First-principles data

compound; symmetry; case; theory; ²⁷Al quadrupolar coupling constant [MHz]; Voronoi spin population of the atom [electrons]
wurtzite AlN; P6₃mc; nearest-neighbor V(N)–B(Al) pair, charge 0, spin 1/2, about Cs symmetry, nucleus: Al with 4 N at 1.88 to 1.91 Å, 2.87 Å from the atom with the most spin, mean of 2 alike, the lower in isotropic coupling's size of 2 such; DD-PBE0 on HSE06 geometries; 2.35; 0.014
alpha-Al2O3; R-3c; Hf on Al's site next to N on O's site, charge -1, spin 1/2, about C1 symmetry, nucleus: Al with 6 O at 1.81 to 1.99 Å, 3.58 Å from the atom with the most spin; r2SCAN on HSE06 geometries; -4.12; 0.004